monoclinic ZrHfCl8 (space group P2) was studied in LDA (remark: doubtful: it includes the strain energy of another functional's geometry), where its mixing enthalpy with respect to P2/c ZrCl4 and P2/c HfCl4 equals -0.091 meV per atom.